| Crystal | Space group | System | Functional | Remark | Result | experiment |
|---|---|---|---|---|---|---|
| WMo2S6 | Cm | neutral molybdenum vacancy defect (site 2 of 2), 27-atom supercell | DFT-PBE | doubtful: the moment doesn't fit the electron count, so bands are partly filled on this k-mesh | total magnetic moment per cell 0.508 μ_B; maximum spin magnetic moment on a single atom 0.062 μ_B | - |
| Mg6SiSn2 | Immm | - | DFT-HSE06 | doubtful: the step to a band edge, which was taken from another method's bands, may not hold here | theoretical band-gap energy 0.39 eV | - |
| (100) NaAlSi surface | P4/nmm | thickness t = 6.1 Å | RPBE+D3 | - | D(E) averaged from about 0.2 eV below to about 0.2 eV above E_F 0.285 states/eV per atom | - |
| TaSnS2Se2 | P3m1 | chlorine-for-selenium substitution (next to 3 Ta), with 25% chlorine | PBE+D3(BJ) | - | D(E) averaged from about 0.4 eV below to about 0.4 eV above E_F 0.341 states/eV per atom | - |
| (100) ordered MgSn0.5Si0.5N2 surface | I-4 | thickness t = 4.7 Å | DFT-PBE | - | γ_surf 1.52 J/m^2 | - |
| Ca3Ag3P2As | P31m | - | DFT-PBEsol | - | a-axis lattice constant 6.986 Å; cell parameter along the c axis 4.193 Å | - |
| CoCuAl | P3m1 | - | EAM (force field) | doubtful: it relaxed to a cell whose proportions differ from the given one's by over 8% | elastic constant C44 25.58 GPa; Poisson's ratio (Hill) 0.338; aggregate compressional wave velocity V_P 4.415 km s⁻¹; v_t (polycrystal) 2.186 km s⁻¹; Debye temperature from elastic constants 309.8 K | - |
| ordered W0.5Mo0.5Se0.5Te1.5 | P3m1 | neutral tungsten antisite on the molybdenum site, 24-atom supercell | rev-vdW-DF2 | - | average outward relaxation of the first-neighbor shell around the defect 0.004 Å; maximum atomic displacement in the host lattice 0.004 Å | - |
| HfSiO4 | I4_1md | - | DFT-PBEsol | doubtful: the result may have an error that comes from the set-up or the analysis | effective mass of electrons 0.72 mₑ | - |
| Al6SbAs5 | P31m | - | DFT-PBE | - | hole effective mass (harmonic mean over directions) 0.274 mₑ | - |
| Li3Sc | Pm-3m | - | DFT-r2SCAN | - | D(E) averaged from about 0.4 eV below to about 0.4 eV above E_F 1.086 states/eV per atom; Voigt–Reuss–Hill shear modulus 7.26 GPa; polycrystalline Young's modulus (Hill) 19.69 GPa; Poisson's ratio (Hill) 0.355 | - |
| ordered Hf0.5Ti0.5O2 | I-4m2 | neutral hafnium vacancy defect, 30-atom supercell | B3LYP | - | theoretical widest band gap in the vicinity of the Fermi level 2.686 eV; theoretical highest occupied to lowest unoccupied eigenvalue gap 1.336 eV; total magnetic moment per cell 4 μ_B; maximum spin magnetic moment on a single atom 1.234 μ_B | Hf0.5Ti0.5O2 (orthorhombic, Pbcn): optical gap 3.42 eV (film, annealed, indirect allowed transition, XPS Hf:Ti 0.38:0.62, optical absorption) |
| Sn3SiO8 | Cmmm | - | MACE-MPA-0 (machine-learned potential) | - | volume 11.3 A^3/atom | - |
| Ta2TiMoS8 | Pmm2 | neutral molybdenum antisite on the tantalum site (site 2 of 2), 24-atom cell, chemical potentials of the pure elements | r²SCAN+rVV10 | doubtful: it includes the strain energy of another functional's geometry | formation energy 0.62 eV | - |
| ordered K0.4Na0.6Cl | I4/mmm | - | DFT-PBEsol | - | effective mass of electrons 0.42 mₑ | - |
| Mg4GaBi | R-3m | - | DFT-PBEsol | - | D(E) averaged from about 0.4 eV below to about 0.4 eV above E_F 0.179 states/eV per atom | - |
| (11-20) PbFCl surface | P6_3/mmc | thickness t = 8.5 Å | DFT-r2SCAN | - | ionization energy 6.99 eV | - |
| (110) MgIr2Si surface | Fm-3m | thickness t = 6.3 Å | optB88-vdW | doubtful: it includes the strain energy of another functional's geometry | γ_surf 1.34 J/m^2 | - |
| MoReS2Te2 | Cm | isolated sheet, layer count 1 | r²SCAN+rVV10 | - | D(E) averaged from about 0.2 eV below to about 0.2 eV above E_F 0.417 states/eV per atom | - |
| cubic SrTiO3 | Pm-3m | lanthanum-for-strontium substitution, with 14.3% lanthanum | DFT-PBEsol | doubtful | total magnetic moment per cell 0.157 μ_B; maximum spin magnetic moment on a single atom 0.021 μ_B | - |
| tetragonal SrHfO3 | - | - | DFT-PBEsol | - | volume 13.4 A^3/atom | - |
| ordered MnSe0.5Te0.5 | P-6m2 | antimony-for-selenium substitution, substitution level 1/9 | DFT-PBEsol | - | a-axis lattice constant 3.825 Å; cell parameter along the c axis 6.169 Å; average bond length at the dopant site (6 nearest neighbors) 2.716 Å; relative change in volume per atom -0.331 % | - |
| (11-20) In5NP2As2 surface | R3m | thickness t = 4.2 Å | RPBE | - | CBM depth below vacuum 3.36 eV | - |
| (11-20) ordered InP0.5Sb0.5 surface | P3m1 | thickness t = 6.6 Å | DFT-r2SCAN | - | ionization energy 5.22 eV | - |